Computed values

bare (111)-oriented Cu2O surface, ordered monolayer of the thiol C11H24S (R-SH → RS* + H*, R = undecyl, H* on a surface anion), molecules packed at 3.23 per nm², 1 to a cell
functional: rev-vdW-DF2
remark: this kind of calculation missed its lab check; such tilts were far too large; a non-stoichiometric surface may be more stable; includes a rearrangement of the surface
tail-group tilt (from surface normal): 51 degrees

Ni + Rb system (two neutral atoms in free space), lowest state found, impact parameter b = 0, vs. Ecm
functional: scalar-relativistic MP2
remark: not checked against measurements; far from CCSD(T), as second order isn't enough
minimum approach distance at an energy of 10 eV: 1.444 Å

V2GaC (P63/mmc)
functional: RPBE
remark: not checked against measurements
SF, summed over both spins: 25.1 Å⁻²
average Fermi velocity: 3.57 ×10⁵ m/s
DOS at EF: 0.614 states/(eV atom)

amorphous In-Ga-Zn oxide (In:Ga:Zn = 1:3:2), Zn atom (neighbours O at 1.93, 1.99, 1.99, 2.12 and 2.45 Å; nearest metal Zn at 2.86 Å; 5.49 Å from the defect) at an O vacancy holding one H (charge 0; as H on metal; the missing O was bonded to 1 In and 3 Ga; nearest metals Ga at 1.7 Å, In at 2.2 Å, Ga at 2.3 Å, Ga at 2.4 Å and Ga at 3.0 Å)
functional: HSE06 on r2SCAN geometries
remark: not checked against measurements; a learned potential made the glass; the isotropic part lacks core polarization; this form is never the stable one in HSE06
isotropic value of the ⁶⁷Zn hyperfine A tensor: 6.3 MHz
⁶⁷Zn hyperfine principal value (smallest in magnitude): 5.9 MHz
principal ⁶⁷Zn HFCC (middle in magnitude): 6.0 MHz
largest-magnitude ⁶⁷Zn A-tensor principal component: 7.2 MHz

scission of surface-bound CH2CH(CH)O into surface-bound CH2CHO and CH on Ir(111)
functional: optB88-vdW//rev-vdW-DF2
remark: not checked against measurements
reaction energy with each species adsorbed separately: -1.02 eV

In-Ga-Zn oxide (amorphous, 3:1:1 metal atomic ratio), Zn atom (neighbours O at 1.97, 1.97, 1.99 and 2.11 Å; nearest metal In at 3.09 Å), defect-free quenched configuration #3
functional: LAK ΔSCF on r2SCAN geometries
remark: not checked against measurements; a learned potential made the glass
zinc 2p core-level binding energy minus its mean value in the film without defects: -0.02 eV

a-SiO2 (4.1 OH/nm²), reaction O-H* + Ru(C6H6)(chd) → O-Ru(C6H6)(chd·H)* (Ru(C6H6)(chd) = (benzene)(1,3-cyclohexadiene)ruthenium) at a full inhibitor layer of acetic acid (bound by AcOH + OH* → C2H3O2* + H2O; 3.4 per nm²), less one molecule per cell,, at a gas pressure of 10 Pa, in a 1.45 nm² simulation cell
functional: transition-state theory on HSE06-D3(BJ)//r2SCAN+rVV10
remark: not checked against measurements; a spectator ligand has slipped on or left its metal; an unconfirmed saddle; one patch of a glass that a learned potential made; the product can fall back, so it assumes a further step that takes 1 s; the slab has a lower form; with estimated vibrations
log10 of the net turnover frequency in s⁻¹ at 150 °C, neglecting competing reactions: -21.1
log10 of the net turnover frequency in s⁻¹ at 250 °C, neglecting competing reactions: -20.0
log10 of the net turnover frequency in s⁻¹ at 350 °C, neglecting competing reactions: -19.2

the fcc Ir(111) / one sheet of h-BN / fcc Ir(111) junction, listed from the bottom up, matched at 13:16:13 surface cells, strained by up to 1.2%, each crystal's close-packed rows turned from the last one's by 14° then 14°, the two leads twinned, taking the sheet's zigzag rows
functional: LAK + Landauer transport
remark: the same calculation in r2SCAN missed its lab check on sharp joins of pure metals; an idealized interface
RA product: 7.15 fΩ m²
mean probability of electron backscattering at the interface: 92.9 %
Landauer G/A: 0.1300 ×10¹⁵ S/m²

scission of surface-bound Zn(C2H5)2 into surface-bound Zn(C2H5) and C2H5 on Rh(111)
functional: harmonic transition-state theory on rev-vdW-DF2
remark: this method missed its lab check on barriers; it probably has a faster way to split; no saddle, as the path falls straight to the products; a reactant or product has no intact minimum
300 °C reverse rate constant per site at unit coverages, log10(k/s⁻¹): 3.7

beta-yttrium fluoride, Ag(Y)
functional: r²SCAN
remark: this charge state isn't settled
nearest-neighbour Ag–F distance, charge state -1: 2.14 Å
off-center distance of the Ag dopant, charge state -1: 0.47 Å
nearest-neighbour Ag–F distance, charge state -4: 2.38 Å
off-center distance of the Ag dopant, charge state -4: 1.02 Å

RuCp2 adsorbed on Ru(0001) precovered with 5.0 O per nm², 1.59 nm² cell
functional: r2SCAN+rVV10//rev-vdW-DF2
remark: the same calculation in rev-vdW-DF2 missed its lab check on clean surfaces
chemisorption or physisorption energy (negative if bound): -1.31 eV
coverage-induced change in adsorption energy from the clean surface (positive if weaker): 0.15 eV

pristine Cu(111), reaction [C4H6O2]H* + RuO4 → [C4H6O2]ORuO2(OH)* at a full inhibitor layer of butanoic acid (bound by nPrCOOH → C4H7O2* + ½ H2; 6.1 per nm²), at a gas pressure of 10 Pa, in a 1.48 nm² simulation cell
functional: transition-state theory on optB88-vdW//r2SCAN+rVV10
remark: not checked against measurements; an unconfirmed saddle; the adsorbed precursor is ionized, so this holds only at about one per cell; with estimated vibrations
Arrhenius activation energy of the reaction from the adsorbed state at 250 °C: 1.19 eV
log k (base 10, k in s⁻¹) for the surface reaction from the adsorbed state at 250 °C: 0.1

hydrogen interstitial (H_i) in a-In-Ga-Zn-O with In:Ga:Zn = 2:3:1, mean over 9 sites with 1 In + 1 Ga around the site, Fermi level at the conduction band minimum, against ½H2
functional: HSE06
remark: a learned potential made the glass; not checked against measurements
formation energy in charge state -1 (hydride configurations only for charge -1): 1.05 eV

a-HfO2 (6.7 OH/nm²), C atom (bonded to 3 H and Al; C-Al 1.95 Å) of intact adsorbed AlMe2Cl, at a coverage of 0.84/nm²
functional: PBEsol ΔSCF on r2SCAN+rVV10 geometries
remark: not checked against measurements; one small patch, and a learned potential made the glass
ΔEB(C 1s) relative to gaseous Me2AlCl (reference C bound to 3 H and Al): -2.46 eV

amorphous In-Ga-Zn oxide (In:Ga:Zn = 1:3:6), Ga atom (bonded to 4 O; to 5 O without the defect; 2.26 Å from the defect) at an O vacancy holding one H (charge +1; as H on metal; the missing O was bonded to 2 Ga and 2 Zn; nearest metals Ga at 1.8 Å, Ga at 2.3 Å, Zn at 2.3 Å, Zn at 2.5 Å and Zn at 3.2 Å)
functional: HSE06 on r2SCAN geometries
remark: such values missed their lab check; a learned potential made the glass
⁷¹Ga quadrupolar coupling constant C_Q: 11.0 MHz

beta-Si3N4 (P63/m), B on Si's site, net spin 1 μB at charge 0 and 0 μB at charge -1
functional: DD-r2SCAN
remark: such values missed their lab check
vertical luminescence energy for conduction-band electron capture, initial defect charge 0: 4.42 eV
vertical absorption energy for exciting an electron from the defect at charge -1 to the conduction band: 6.44 eV
Eem^vert (h⁺ capture, initial q = -1): 0.51 eV
E_opt (vertical), hole photoionization to the valence band from charge 0: 2.53 eV